monoclinic K2LaBiTe4 [P2/m] was studied in r²SCAN shifted to the HSE06 gap + SOC, where its RI at 589 nm (close to the ab-plane normal) equals 3.29, its index of refraction at 9° to the a-axis for a wavelength of 589 nm equals 4.08 and its n (E ∥ b, λ = 589 nm) equals 4.52.
Within r²SCAN+rVV10 shifted to the HSE06 gap, orthorhombic BaLaCuTe2S [Cmcm] is found to have a refractive index n_a at 589 nm of 3.11, a n (E ∥ b, λ = 589 nm) of 3.20 and a n_c(589 nm) of 3.05.
Within r²SCAN+U+rVV10 shifted to the HSE06 gap, orthorhombic SrMnBr4 [Cccm] is found to have a refractive index n_a at 589 nm of 1.79, a n (E ∥ b, λ = 589 nm) of 1.80 and a n_c(589 nm) of 1.81.
trigonal LaAlWO6 [P312] was studied in r²SCAN shifted to the HSE06 gap, where its n_o(589 nm) equals 2.09 and its n_c(589 nm) equals 2.08.
Within r²SCAN shifted to the HSE06 gap, SrGeSeO6 [P-31c] is found to have a n_o(589 nm) of 1.84 and a n_c(589 nm) of 1.80.
Within r²SCAN+U shifted to the HSE06 gap, trigonal YCrSeO6 [P-31c] is found to have a n_o(589 nm) of 2.06 and a n_c(589 nm) of 1.95.
hexagonal ordered WSe1.5S0.5 [P-6m2] was studied in r²SCAN+rVV10 shifted to the HSE06 gap, where its n_o(589 nm) equals 4.72 and its n_c(589 nm) equals 3.22.
orthorhombic Sr2AgF8 [Immm] was studied in r²SCAN shifted to the HSE06 gap, where its refractive index n_a at 589 nm equals 1.65, its n (E ∥ b, λ = 589 nm) equals 2.16 and its n_c(589 nm) equals 2.11.
SrCaFe2As2F2 [P4mm] was studied in r²SCAN shifted to the HSE06 gap, where its n_o(589 nm) equals 4.51 and its n_c(589 nm) equals 2.87.
Within r²SCAN+U shifted to the HSE06 gap, triclinic Fe13O15 [P-1] is found to have a principal refractive index at 589 nm (axis inclined 33° to c) of 2.41, an index of refraction at 51° to the a-axis for a wavelength of 589 nm of 2.94 and an index of refraction at 39° to the a-axis for a wavelength of 589 nm of 3.39.
Within r²SCAN shifted to the HSE06 gap, monoclinic CdP4 [P21/c] is found to have an index of refraction at 39° to the a-axis for a wavelength of 589 nm of 3.63, a n (E ∥ b, λ = 589 nm) of 3.84 and a principal refractive index at 589 nm (axis inclined 29° to c) of 3.91.
SrPbCr2O8 [P-3m1] was studied in r²SCAN shifted to the HSE06 gap, where its n_o(589 nm) equals 2.17 and its n_c(589 nm) equals 2.16.